Simulation summary

crystal & space group & system & functional & remark & result \\
\hline
amorphous InGaZnO$_4$ surface carrying 6.9 × 10¹⁴ OH/cm² & - & band of the symmetric Si-C stretch of CH3 bonded to Si (one mode per cell) at the reacting site before the step O-H* + O-SiMe2(NMe2)* → (O)2SiMe2* + HNMe2 (earlier: SiMe2(NMe2)2 binds at O-H and loses NMe2 as HNMe2), 1.2 nm² per periodic cell & r²SCAN+rVV10 & such values missed their lab check in r2SCAN+rVV10; one small patch, and a learned potential made the glass & ν̃_harm 692 1/cm; harmonic wavenumber after deuteration (H → D) 602 1/cm \\
wurtzite gallium nitride & P6$_3$mc & $\mathrm{B_{Ga}}$-$\mathrm{B_{Ga}}$, charge +1, C1 symmetry, local vibrational mode: the highest of 13 found about its light atoms & RPBE at r²SCAN's lattice & further local modes may be missing & ν$_{harm}$ 961 1/cm \\
hydroxylated α-cristobalite SiO$_2$(101) (single silanols, 4.9 OH/nm²) & - & band of the Si-O stretch of OH bonded to Si (mixed with the motion of the slab's own bonds; 2 modes per cell) at the reacting site before the step O-HfI3* + H2S → O-HfI2(SH)* + HI (earlier: HfI4 binds at O-H and loses I as HI), 1.6 nm² per periodic cell & DFT-PBEsol & such values missed their lab check in r2SCAN+rVV10 & intensity-weighted mean harmonic frequency 957 1/cm \\
β-gallium oxide & - & $\mathrm{Zn_{Ga}}$-$\mathrm{Si_{Ga}}$, charge +1, at a 4-fold site of Ga, C1 symmetry, local vibrational mode: the highest of 4, mainly a stretch of O-Si & RPBE at r²SCAN's lattice & its lab check passed, but had no case like this & ν$_{harm}$ 909 1/cm \\
otherwise H-covered Si(110) & - & band of the Si-H stretch of SiH bonded to Ge and two Si (one mode per cell) beside the reacting site before the step PH3(g) → PH2* + H* (at two bonded surface atoms (bare Ge and bare Ge)), 1.3 nm² cell & r²SCAN+rVV10 & - & ν̃_harm 2129 1/cm; Morse-estimated fundamental ν$_{01}$ 2048 1/cm; harmonic wavenumber after deuteration (H → D) 1531 1/cm \\
bare (110)-oriented Mo & - & band of the twist of NH2 bonded to Mo and N (mixed with the rock of NH2 bonded to Mo and N; one mode per cell) at the reacting site after the step N2H4 → NHNH2* + H* (N2H4 dissociates at a bond to H), 1.1 nm² per periodic cell & rev-vdW-DF2 & such values missed their lab check in r2SCAN+rVV10; the product may have lower forms & ν̃_harm 1188 1/cm \\
amorphous HfO$_2$ surface carrying 6.7 × 10¹⁴ OH/cm² & - & band of the bend of OH bonded to two Hf (the 3rd highest in wavenumber of 6 such; one mode per cell) at the reacting site before the step O-H* + O-HfCl3* → (O)2HfCl2* + HCl (earlier: HfCl4 binds at O-H and loses Cl as HCl), 1.2 nm² per periodic cell & DFT-PBEsol & such values missed their lab check in r2SCAN+rVV10; one small patch, and a learned potential made the glass & ν̃_harm 868 1/cm \\
(0001) surface of β-Si$_3$N$_4$ bearing 6.0 NH$_2$ and 6.0 NH per square nanometer & - & band of the scissor of NH2 bonded to Ru and Si (one mode per cell) at the reacting site after the step Ru(dmbd)(CO)3 → Ru(dmbd)(CO)2* + CO (dmbd = 2,3-dimethylbutadiene), 1.5 nm² per periodic cell & rev-vdW-DF2 & such values missed their lab check in r2SCAN+rVV10; the product may have lower forms & ν̃_harm 1546 1/cm \\